{"formula": "a-SiO2 with an OH site density of 4.1 sites/nm²", "case": "reaction O-H* + SiH(NMe2)3 → O-SiH(NMe2)2* + HNMe2 (SiH(NMe2)3 = tris(dimethylamino)silane) at a full inhibitor layer of (dimethylamino)trimethylsilane (bound by SiMe3(NMe2) + H* → SiC3H9* + C2H7N; 2.8 per nm²), 1.45 nm² cell, gas at 10 Pa", "xc": "transition-state theory on optB88-vdW//r2SCAN+rVV10", "remark": "not checked against measurements; a higher saddle may lie on the way; an unconfirmed saddle; one patch of a glass that a learned potential made; the slab has a lower form; with estimated vibrations", "Arrhenius activation energy E_a with the adsorbed state as initial state, T = 250 °C [eV]": 2.21, "log10 of the rate constant from the adsorbed state in s⁻¹ at 250 °C": -10.4, "decadic logarithm of the reaction probability per incident molecule at 250 °C": -21.6}
{"formula": "amorphous Si3N4 with 4.3 NH2 and 4.3 NH per nm², carrying the product of Ru(chd)(CO)3 → Ru(chd)(CO)2* + CO", "case": "reaction Ru(chd)(CO)2* + H2 → Ru(chd)(CO)2(H2) (which leaves the surface), 1.16 nm² cell, gas at 10 Pa", "xc": "transition-state theory on ωB97M-V//r2SCAN+rVV10", "remark": "not checked against measurements; its edge-sharing tetrahedra may be unusually reactive; one patch of a glass that a learned potential made; the slab has a lower form", "Arrhenius activation energy E_a with the adsorbed state as initial state, T = 250 °C [eV]": 0.85, "log10 of the rate constant from the adsorbed state in s⁻¹ at 250 °C": 4.3, "log10(k_−1/s⁻¹) for the reverse step at 250 °C": 7.8, "E_A (Arrhenius) for volatile product desorption at 250 °C [eV]": 0.61, "common logarithm of k_des in s⁻¹ for the volatile product at 250 °C": 11.9, "decadic logarithm of the reaction probability per incident molecule at 250 °C": -7.5}
{"formula": "bare (110) face of tungsten", "case": "reaction Hf(OiPr)4 → C12H27HfO4* + H* (by C-H scission; Hf(OiPr)4 = tetraisopropoxohafnium), 1.48 nm² cell, gas at 10 Pa", "xc": "transition-state theory on optB88-vdW//r2SCAN+rVV10", "remark": "r2SCAN+rVV10 missed its lab check on sticking probabilities; with estimated vibrations", "Arrhenius activation energy E_a with the adsorbed state as initial state, T = 250 °C [eV]": 0.58, "log10 of the rate constant from the adsorbed state in s⁻¹ at 250 °C": 7.1, "log10(k_−1/s⁻¹) for the reverse step at 250 °C": 2.6, "decadic logarithm of the reaction probability per incident molecule at 250 °C": 0.0}